We ran r2SCAN+rVV10 on Ag2BaSiSe2S2 (space group No. 5) and found that its VB1–VB2 splitting is 1.49 eV.
We ran r2SCAN on cryolite-type AlNa3H6 and found that its VB1–VB2 splitting is 0.29 eV.